Simulation summary

We ran ωB97M-V//ωB97X-D3(BJ) on the gas-phase dissociative ionization e⁻ + ZrCpH2 → ZrCpH⁺ + H + 2 e⁻ (remark: not checked against measurements) and found that its thermodynamic energy threshold E_thr at 0 K is 8.98 eV. When a zinc-on-carbon substitution (Zn_C) in 4H-SiC in P63mc (4H polytype, 1×10²⁰ cm⁻³ neutral defects on hexagonal C sites, 2 unpaired electrons each, within the RTA at 300 K) is calculated with HSE06 (partly with r2SCAN force constants) + T-matrix and Boltzmann transport (remark: the same calculation in r2SCAN missed its lab check; leaves out scattering by the defect's spin or reorientation; may not be converged in the phonon mesh; from a small supercell, whose images affect the defect strongly), the frequency up to which the spectral thermal conductivity integrates to 50% of κ_lat is 2.1 THz and the phonon mean free path at 50% cumulative thermal conductivity is 1500 nm. When a C atom (in C2H6Si; bonded to 3 H and Si; C-Si 1.86 Å) of the adsorbed product of the step O-H* + O-SiMe2(NMe2)* → (O)2SiMe2* + HNMe2 (earlier: SiMe2(NMe2)2 binds at O-H and loses NMe2 as HNMe2) on OH-terminated amorphous InGaZnO4 (6.9 OH nm⁻²) (0.86 nm⁻² coverage) is calculated with HSE06 ΔSCF on r2SCAN+rVV10 geometries (remark: its lab check passed, but had no case like this; one small patch, and a learned potential made the glass; the surface is metastable, as it has a lower form; the product may have lower forms), the C 1s core-electron binding energy (CEBE) from the adsorbate-free substrate's vacuum level on a scale anchored to one measured line is 288.84 eV. When wurtzite-type AlN with dysprosium substituted on 8.33% of the cation sites (no applied stress, one quasirandom Al44Dy4N48 supercell, single-domain homogeneous reversal by way of the h-BN-type structure) is calculated with r2SCAN+rVV10 (remark: this method missed its lab check; real films switch at far lower fields), the intrinsic coercive field from max. dE/dP along the path, forward switching is 29.2 MV/cm and the backward intrinsic coercive field (maximum-slope estimate from the switching path) is 29.1 MV/cm.